formula	symmetry	functional	remark	formation energy referenced to the P4/nmm phases of ThNCl and ThNBr [meV atom⁻¹]
ordered ThNBr$_{0.25}$Cl$_{0.75}$	I4mm, no. 107	LAK	doubtful: it includes the strain energy of another functional's geometry	8.619